First-principles data

Calculations on the α-hydrogen elimination Ru(C2H5)Cp(CO)2* → Ru(CH3CH)Cp(CO)2* + H* over Ru(10-15) precovered with 8.9 NH per nm² (1.69 nm² of surface per periodic cell) with rev-vdW-DF2 (remark: this method missed its lab check on clean surfaces' barriers; it binds differently on the clean surface) yield a ΔEa,app (covered − clean), with gas-phase reference states of 1.32 eV.

Calculations on F diffusion along the bcc-W Σ13 (510)[001] symmetrical tilt grain boundary with PBEsol (remark: the same calculation in r2SCAN missed its lab check) yield a ΔE for moving the solute from its most stable bulk W site to the segregation site (negative = downhill) of -3.45 eV.

Calculations on a silicon-on-hafnium antisite defect complexed with a titanium dopant on a hafnium site in zircon-type HfSiO4 (charge +1, spin 1/2, about C1 symmetry, nucleus: O with 1 Si at 1.68 Å and 1 Hf at 2.16 Å, with the most spin) with r2SCAN on HSE06 geometries yield a ¹⁷O nuclear quadrupole coupling e²Qq/h of -10.5 MHz and a site spin magnetisation (Voronoi-cell integration) of 0.659 electrons.

With r2SCAN, we obtain for a Zn atom (bonded to 4 O; 3.08 Å from the defect) at an O vacancy holding one H (charge +1; as H on metal; the missing O was bonded to 4 Zn; nearest metals Zn at 1.9 Å, Zn at 2.0 Å, Zn at 2.0 Å, Zn at 2.4 Å and Zn at 3.1 Å) in gallium zinc oxide (amorphous, 1 Ga per 5 Zn) (remark: not checked against measurements; a learned potential made the glass; without the cell's charged background, about 0.2 eV higher per unit of positive charge; with the core hole its sign may differ) an initial-state Zn 1s core-level shift (CLS) from the mean Zn binding energy in the defect-free film of -0.63 eV and a ΔEB(Zn 1s, initial state) with respect to the same site in the defect-free cell of 0.06 eV.

Calculations on an O atom (bonded to 4 Zn; 3.40 Å from the defect) at an O vacancy (charge +2; the missing O was bonded to 4 Zn; nearest metals Zn at 1.9 Å, Zn at 2.1 Å, Zn at 2.4 Å, Zn at 2.9 Å and Zn at 2.9 Å) in indium zinc oxide (amorphous, 1 In per 3 Zn) with LAK on r2SCAN geometries (remark: such values missed their lab check; a learned potential made the glass) yield a ¹⁷O quadrupole coupling C_Q (eQV_zz/h) of 1.73 MHz.

Calculations on the reaction AlH2(EtCp)* → AlH(EtCp)* + H* on Al-terminated NiAl(100) with r2SCAN+rVV10//rev-vdW-DF2 (remark: the same calculation in rev-vdW-DF2 missed its lab check; an adsorbate's ring lies on the surface, and has nearly left its metal) yield a barrier height from the adsorbed reactant to the transition state of 0.73 eV.

Calculations on the splitting of surface-bound Si3H8 into adsorbed SiH3SiHSiH3 and one hydrogen adatom on the silicon-terminated (112) face of tetragonal WSi2 precovered with 12.9 oxygen atoms per square nanometer (1.24 nm² of surface per periodic cell) with harmonic transition-state theory on optB88-vdW//rev-vdW-DF2 (remark: the same calculation in rev-vdW-DF2 missed its lab check on clean surfaces' barriers; the surface itself rearranges; may include a further rebuilding of the surface) yield a common logarithm of the rate constant of the back reaction in s⁻¹ per site, at 300 °C and unit coverages of -0.8 and a log10 of the probability of reaction per impinging gas molecule at 300 °C, provided the layer does not block it of -9.1.

With r2SCAN, we obtain for an aluminum dopant on a zinc site in zinc-blende ZnTe (defect with full tetrahedral symmetry, q = +1) an Al–Te separation averaged over 4 neighbours of the defect's aluminum atom (64-site supercell, single-k-point sampling) of 2.646 Å and a total spin magnetic moment of 0 μ_B.